Calculated properties

Task: estimate the transition-state theory on r²SCAN+rVV10 (no better than guessing on published processes) result for the initial uptake of dichlorobis(cyclopentadienyl)hafnium after the inhibitor (dimethylamino)trimethylsilane (100 Pa; a full layer wherever it stays) on clean Cu(111) compared with amorphous HfO2 with an OH density of 6.7 nm⁻² (precursor pressure of 10 Pa) (remark: this method missed its lab check on sticking probabilities; first steps on ideal surfaces, not a film's selectivity; one patch of a glass that a learned potential made; the limits are for a further step that takes 1 s or no time; this approach missed its lab check on selectivity; uptake on Cu(111) may be too high; uptake on HfO2 is rough).
Answer: lower limit of log_10[R_uptake(Cu(111))/R_uptake(HfO2)] at 150 °C 20.8, lower limit of log_10[R_uptake(Cu(111))/R_uptake(HfO2)] at 250 °C 14.5, upper end of the range of log10(rate on Cu(111) / rate on HfO2) for uptake at 150 °C 24.0 and upper end of the range of log10(rate on Cu(111) / rate on HfO2) for uptake at 250 °C 19.9